Simulation summary

| Compound | Space group | Theory | Result |
|---|---|---|---|
| tetragonal Ni3Pd5Cu4 | P4/mmm | DFT (r2SCAN) | volumetric mass density 10.45 g/cm^3; energy above the convex hull of competing phases 30 meV atom⁻¹; cohesive energy per atom 4.22 eV/atom; total density of states (TDOS) at E_F 0.57 per eV per atom |
| trigonal Na3Li2Fe3Zr2Ti2O15 | P3 | hybrid DFT (HSE06) | theoretical E_g 3.3 eV |